When monoclinic ordered CsSn0.5Ge0.5Br3 (P2_1/m, #11) is calculated with r²SCAN+rVV10, the change of the mean refractive index with pressure is 102.02 10⁻³ per GPa, the largest acousto-optic figure of merit for longitudinal sound is 483.5 10⁻¹⁵ s³/kg and the largest Brillouin figure n⁷p²/ρv is 1355.8 10⁻⁹ m² s/kg. We ran r²SCAN+rVV10 on SrBiS2Br (Pnma) and found that its change of the mean refractive index with pressure is 27.82 10⁻³ per GPa, its largest stress-optic coefficient is 34.2 per TPa, its largest acousto-optic figure of merit for longitudinal sound is 38.88 10⁻¹⁵ s³/kg and its largest Brillouin figure n⁷p²/ρv is 1076.5 10⁻⁹ m² s/kg. When LiBeP (R-3m) is calculated with r²SCAN+rVV10, the change of the mean refractive index with pressure is 2.72 10⁻³ per GPa, the largest stress-optic coefficient is 19.74 per TPa, the largest acousto-optic figure of merit for longitudinal sound is 7.05 10⁻¹⁵ s³/kg and the largest Brillouin figure n⁷p²/ρv is 752 10⁻⁹ m² s/kg. We ran DFT-r2SCAN on Rh2O3 (Pbcn) and found that its change of the mean refractive index with pressure is -6.95 10⁻³ per GPa, its largest stress-optic coefficient is 24.62 per TPa, its largest acousto-optic figure of merit for longitudinal sound is 43.28 10⁻¹⁵ s³/kg and its largest Brillouin figure n⁷p²/ρv is 1017 10⁻⁹ m² s/kg.